First-principles data

The point defect Fe_i in beta-silicon nitride (P63/m) (charge +2, spin 2, about Ci symmetry, nucleus: Si with 4 N at 1.72 to 1.78 Å, 3.47 Å from the atom with the most spin, mean of 2 alike, the 2nd highest in isotropic coupling's size of 3 such) was studied in PBEsol on HSE06 geometries (remark: the isotropic part lacks core polarization), where its ²⁹Si isotropic hf coupling (Axx + Ayy + Azz)/3 equals -0.60 MHz and its axial component b of the ²⁹Si hyperfine tensor (A∥ = a + 2b) equals -0.35 MHz. Within transition-state theory on rev-vdW-DF2//r2SCAN+rVV10, the reaction Mo(cht)(CO)3 → Mo(cht)(CO)2* + CO* (Mo(cht)(CO)3 = tricarbonyl(cycloheptatriene)molybdenum) at a full inhibitor layer of acetylacetone (enol) (bound by Hacac → C5H7O2* + ½ H2; 3.3 per nm²), less one molecule per cell, on clean molybdenum (110) surface (A = 1.54 nm², P = 10 Pa) (remark: not checked against measurements; a higher saddle may lie on the way; no saddle was found; the products lie above the transition state; with estimated vibrations) is found to have a log10 of the site-normalized forward reaction rate in s⁻¹ at 250 °C, treating the reaction as irreversible of 3.8. Within binary-encounter-Bethe (BEB) theory on Hartree-Fock orbitals with an ωB97M-V threshold, gaseous WHCl2 (name: dichlorohydridotungsten) (remark: not checked against measurements; Hartree-Fock's electronic state may differ from DFT's) is found to have a σ_ion (total, electron impact, 10 eV) of 0.127 Å², a σ_ion (total, electron impact, 12 eV) of 0.377 Å², a σ_ion (total, electron impact, 15 eV) of 1.54 Å², a σ_ion (total, electron impact, 20 eV) of 4.49 Å², a σ_ion (total, electron impact, 30 eV) of 8.10 Å² and a σ_ion (total, electron impact, 50 eV) of 10.8 Å². a restructured surface of fluorine-containing amorphous SiO2 following uptake of 5.5 HF per nm² (lateral cell area of 1.45 nm²) was studied in r2SCAN+rVV10 (remark: a rebuilt layer, which a real surface needn't reach; one patch of a glass that a learned potential made), where its mean Bader charge on the unmodified surface, lifted Si bonded to 2 added F equals 3.37 e, its mean Bader charge after the modification, lifted surface Si bonded to 2 F of the added atoms equals 3.39 e, its avg. Si–O backbond length, pre-modification (only bonds left intact, raised surface Si with 2 added F attached) equals 1.607 Å and its ⟨d(Si–O)⟩ after modification (unbroken back bonds, lifted surface Si bound to 2 added F) equals 1.589 Å. Within HSE06 on r2SCAN geometries, an O atom (bonded to 2 In and 1 Ga; 3.22 Å from the defect) at interstitial H (charge +1; as a hydroxyl; nearest metals Ga at 2.5 Å, Ga at 2.5 Å, Zn at 2.6 Å, In at 2.9 Å and In at 3.2 Å) in low-density amorphous InGaZnO4 (4.75 g/cm³) (remark: such values missed their lab check; a learned potential made the glass; the structure isn't a minimum in HSE06) is found to have a C_Q (e²qQ/h) of ¹⁷O of 5.47 MHz. An O atom (bonded to 2 In and 1 Ga at 1.93 to 2.18 Å) in amorphous In-Ga oxide (In:Ga = 1:1) (defect-free, quenched sample 1) was studied in r²SCAN (remark: such values missed their lab check; a learned potential made the glass), where its C_Q (e²qQ/h) of ¹⁷O equals 4.31 MHz and its η (EFG) equals 0.45. ZrO2 (polar orthorhombic, No. 29) doped with Y and Mo on 12.5% and 6.25% of the cation sites respectively (cell and ions relaxed to zero stress, single Zr26Y4Mo2O64 SQS cell) was studied in HSE (remark: not checked against measurements; uncertain, as one strain is very soft), where its bulk modulus (Voigt–Reuss–Hill average) equals 132 GPa and its Hill average of the shear modulus, μH equals 78 GPa. Within GGA-PBEsol, In-substituted AlN in the layered hexagonal phase, kept flat, with In at 8.33% cation-site occupancy (wz (0001) in-plane lattice, ε∥ = -1%, 1 SQS, Al44In4N48) (remark: not checked against measurements) is found to have an energy above the wurtzite film of 516.1 meV per formula unit. Within r2SCAN+rVV10, antipolar Pbca-Hf0.5Zr0.5O2 with 3.12% of the host cations replaced by magnesium and 1.56% of the oxygen sites left vacant to compensate (film constrained in plane to the (001) net of the polar phase, biaxially strained by -1%, own lowest-energy orientation, alloy modeled by one Zr16Hf15MgO63 SQS) is found to have a cell volume per cation of 33.00 Å^3 and an average biaxial film stress σf (compressive negative) of -3.2 GPa. Within rev-vdW-DF2, CH2CH surface species on a Mo3Si(110) slab with silicon termination (remark: this method missed its lab check) is found to have a formation energy relative to CH4(g) and H2(g) of 1.79 eV. Within r2SCAN+rVV10, wurtzite Zn0.67Mg0.33O with Hf on 2.08% of the cation sites and compensating vacancies on 2.08% of the cation sites (stress-free, one quasi-random Zn30Mg16HfO48 cell, single domain) (remark: not checked against measurements) is found to have an e33 of 1.93 C/m², an e31 of -0.60 C/m², an e15 of -0.41 C/m² and an e31,f piezoelectric coefficient of a substrate-clamped film of -2.12 C/m². a shorted capacitor of polar (Pca21) ZrO2 (001) between V(110) electrodes (8 cation planes thick, bcc V strained to fit the film, abrupt single-domain model, polarization counted from cubic fluorite, at the interface that the polarization points away from) was studied in r2SCAN+rVV10 (remark: not checked against measurements), where its areal density of O(film)–V(electrode) contacts equals 22.5 per nm², its shortest distance from a film oxygen atom to an electrode vanadium atom equals 1.97 Å, its average O(film)–V(electrode) bond length equals 2.07 Å, its areal density of Zr(film)–V(electrode) contacts equals 32.5 per nm², its shortest distance from a film zirconium atom to an electrode vanadium atom equals 2.75 Å and its average Zr(film)–V(electrode) bond length equals 3.45 Å. gaseous MoBr2(CO) (name: dibromo(carbonyl)molybdenum) was studied in PBE0-D3(BJ)//ωB97X-D3(BJ), where its ΔE(quintet → triplet) excluding zero-point energy equals 0.15 eV. Within HSE06 on r2SCAN geometries, a Zn atom (bonded to 4 O; 3.00 Å from the defect) at an O vacancy holding one H (charge +1; as H on metal; the missing O was bonded to 2 In and 2 Zn; nearest metals Zn at 1.8 Å, In at 2.2 Å, In at 2.4 Å, Zn at 2.6 Å and Zn at 3.0 Å) in amorphous ternary oxide containing indium and zinc in a mole ratio of 1 to 3 (remark: such values missed their lab check; a learned potential made the glass) is found to have a C_Q(⁶⁷Zn) of 23.5 MHz. the gas-phase reaction AlH2(dmap) → AlH2 + dmap (dmap: 1-dimethylamino-2-propoxide) was studied in a collision-limit estimate on r2SCAN-D4//PBE0-D3(BJ) with Lindemann falloff (remark: not checked against measurements), where its log10 of an upper bound on the rate constant in s⁻¹ at 300 °C, in 100 Pa of N2 equals -28.4. Within transition-state theory on rev-vdW-DF2//r2SCAN+rVV10, the reaction Ru(tmm)(CO)3 → Ru(tmm)(CO)2* + CO (Ru(tmm)(CO)3 = tricarbonyl(trimethylenemethane)ruthenium) at a full inhibitor layer of bis(dimethylamino)dimethylsilane (bound by SiMe2(NMe2)2 + H* → SiC4H12N* + C2H7N; 2.0 per nm²) on amorphous TiO2 surface with an OH density of 4.1 nm⁻² (A = 1.46 nm², P = 10 Pa) (remark: not checked against measurements; one patch of a glass that a learned potential made; with estimated vibrations) is found to have an Ea(from adsorbed state, 250 °C) in the Arrhenius rate law of 1.96 eV, a common logarithm of the forward reaction rate coefficient (per second, from the adsorbed state) at 250 °C of -6.1, a log10(k_−1/s⁻¹) for the reverse step at 250 °C of 10.8, an Arrhenius activation energy for product desorption into the gas phase at 250 °C of 0.21 eV, a log10 of the first-order rate constant for desorption of the gaseous product in s⁻¹ at 250 °C of 12.3 and a log10 of the fraction of impinging molecules that react at 250 °C of -20.0. An N atom (in C4H11HfN2; bonded to 2 C and Hf, and to Hf of the surface; N-C 1.47 to 1.48 Å, N-Hf 2.16 Å, N-surface Hf 2.55 Å) of the adsorbed product of the step O-Hf(NMe2)3* → O-Hf(NMe2)(NMeCH2)* + HNMe2 (earlier: Hf(NMe2)4 binds at O-H and loses NMe2 as HNMe2) on hydroxylated monoclinic HfO2(-111), with 2.3 terminal OH and 2.3 bridging OH per nm² (coverage 0.76 per nm²) was studied in PBEsol ΔSCF on r2SCAN+rVV10 geometries (remark: not checked against measurements; the product may have lower forms), where its ΔEB(N 1s) vs. N bonded to 2 C and 1 Hf in Hf(NMe2)4(g) equals 0.36 eV. Within scalar-relativistic PBE0, the isolated neutral Bi–Bi diatomic system (lowest state found, E(AB) − E(A) − E(B)) (remark: not checked against measurements) is found to have a pair interaction energy at an interatomic distance of 0.45 Å of 8760.3 eV, a pair interaction energy at an interatomic distance of 0.5 Å of 6181.1 eV, a pair interaction energy at an interatomic distance of 0.6 Å of 3349.7 eV, a pair interaction energy at an interatomic distance of 0.7 Å of 1949.0 eV, a pair interaction energy at an interatomic distance of 0.8 Å of 1181.2 eV and a pair interaction energy at an interatomic distance of 0.9 Å of 737.3 eV. Within r²SCAN, LaIr2Si2 (P4/nmm) (r2SCAN structure) is found to have a ballistic-limit conductance per cross-sectional area, current crossing the (001) plane of 0.234 ×10¹⁵ S/m², a ballistic-limit conductance per cross-sectional area, current crossing the (100) plane of 0.575 ×10¹⁵ S/m², a ballistic-limit conductance per cross-sectional area, current crossing the (110) plane of 0.574 ×10¹⁵ S/m², a ballistic-limit conductance per cross-sectional area, current crossing the (101) plane of 0.554 ×10¹⁵ S/m² and a ballistic-limit conductance per cross-sectional area, current crossing the (111) plane of 0.560 ×10¹⁵ S/m². B on C's site next to interstitial O in 4H-SiC (P63mc) (4H polytype, charge +2, spin 1/2, on the quasi-cubic site of C, about Cs symmetry, nucleus: C with 4 Si at 1.86 to 1.91 Å, 3.13 Å from the atom with the most spin, mean of 2 alike) was studied in HSE, where its smallest-magnitude principal value of the ¹³C hyperfine tensor equals 1.30 MHz, its A(¹³C) principal value (second largest in magnitude) equals 1.49 MHz, its principal ¹³C hyperfine coupling constant of largest magnitude equals 13.6 MHz and its core contribution to A_iso(¹³C) equals -4.18 MHz. a 5-layer stack of WS2 in AbA BcB AbA BcB CaC stacking (stacking sequence read from the bottom up, capital letters denote anions) was studied in HSE06 on r2SCAN+rVV10 geometries (remark: not checked against measurements), where its K-valley conduction band edge Ec relative to the vacuum level on the upper side equals -3.902 eV, its proportion of the conduction-band-edge state localised in layer 1 from the bottom equals 0.00 %, its proportion of the conduction-band-edge state localised in layer 2 from the bottom equals 0.00 %, its proportion of the conduction-band-edge state localised in layer 3 from the bottom equals 100 %, its proportion of the conduction-band-edge state localised in layer 4 from the bottom equals 0.00 % and its proportion of the conduction-band-edge state localised in layer 5 from the bottom equals 0.00 %. The point defect Na_Zr in ordered Hf0.5Zr0.5O2 (P21) (atomically ordered alloy) was studied in r2SCAN with HSE06 band edges + a polaron self-interaction correction (remark: a charge may not be stable), where its no-phonon line energy for electron trapping by the defect in charge state -2 equals 4.31 eV, its reorganisation energy λ for electron capture by a centre of charge -2 equals 1.26 eV, its average phonon energy for electron capture in charge state -2 equals 55 meV, its HR factor S, lower limit (e⁻ capture, charge state -2) equals 23.0, its classical activation energy for non-radiative electron capture by a centre of charge -2 equals 1.83 eV and its emission FWHM at 300 K for electron capture in charge state -2 equals 0.70 eV. Within rev-vdW-DF2, atomic H adsorbed on Si-terminated CoSi2(111) precovered with 16.1 Si per nm² (1.12 nm² cell) is found to have a minimum bond length from adsorbed-species hydrogen to surface silicon of 1.50 Å. Within r2SCAN-D4/SMD//B3LYP-D4, the aqueous cleavage of the Si-O bond of SiF3-OSi(CH3)3 (a cluster model of a silylated oxide or low-k film) by H3PO4 (3 additional explicit H₂O, etchant at 1 mol L⁻¹, associative reaction path) (remark: this method missed its lab check; in ωB97M-V/SMD it lies below a neighboring minimum, so is no barrier from that side) is found to have a G_rel of the 3rd TS (H transfer, T = 25 °C, zero at separated reactants) of 18.4 kJ/mol.